Simulation summary

RPBE ΔSCF on r2SCAN+rVV10 geometries predicts that a Co atom (in C11H10Co2O5; bonded to 4 C, and to 4 Co of the surface) of the adsorbed product of the step CCTBA → CO* + C11H10Co2O5* (CCTBA dissociates at its Co-C bond) on clean Co(0001) surface (surface coverage 1.19 nm⁻²) (remark: not checked against measurements; the product may have lower forms; about the mean of a spin-split line; less sure for a transition metal in a compound) has a core-level Co 2p3/2 binding-energy shift (relative to Co bonded to 5 C and Co in gaseous CCTBA, after adding the adsorbate-free surface's work function) of -2.96 eV.